Calculated properties

W(110) slab with a single Br-for-W substitution at 2.2 Å depth
functional: rev-vdW-DF2
remark: this method missed its lab check on pure metals
substitutional formation energy E_f (μ_Br from gaseous HBr minus 1/2 H2, μ_W from bulk solid W): 4.71 eV
segregation energy ΔE_seg referenced to a like site 4.4 Å beneath the surface (negative values favour this site): 0.01 eV

MoCl_ad → Mo_ad + Cl_ad on MoSi2(112) (tetragonal, Si termination, preadsorbed O at 12.1 nm⁻²), surface cell area 1.24 nm²
functional: optB88-vdW//rev-vdW-DF2
remark: the same calculation in rev-vdW-DF2 missed its lab check on clean surfaces' barriers; the layer has a lower arrangement that the search missed; the saddle has no imaginary mode on a rigid slab; the surface itself rearranges; the layer rearranges into a higher form than its reference, and a lower one may exist; may include a further rebuilding of the surface
transition-state energy relative to that on the clean surface, both referenced to the gas phase: 1.12 eV